DFT results

Calculations on L12 PtFe3 with LDA yield a D(E) averaged from about 0.2 eV below to about 0.2 eV above EF of 1.379 states/eV per atom, a Fermi velocity averaged over the Fermi surface of 2.911 10⁵ m/s, a spin polarization near the Fermi level of -12.61 % and a max. atomic spin moment ms of 2.423 Bohr magnetons. In the lab, it shows an ordered moment of 2.7 μB (ordered fcc, for Fe).
Calculations on the Fe-Co-Pd compound Fe2CoPd [P4/mmm] with r2SCAN yield a net magnetization of 1.98 μ_B/atom.